DFT results

1. α-cristobalite SiO2(101) with a single-silanol density of 4.9 nm⁻², gain peak (mostly the symmetric C-H stretch of CH3 bonded to N) in the infrared difference spectrum (after less before, reacting groups only, field normal to the surface, 20 cm-1 line width) of the step La-O-H* + Hf(NMe2)4 → La-O-Hf(NMe2)3* + HNMe2 (earlier: LaCp3 binds at O-H and loses Cp as CpH, then H2O replaces the grafted group's Cp with OH, releasing CpH (twice)), 1.6 nm² cell: r²SCAN+rVV10 (remark: such values missed their lab check in r2SCAN+rVV10; other bonds also changed, which the equation doesn't show; the product may have lower forms) harmonic vibrational frequency 2934 cm-1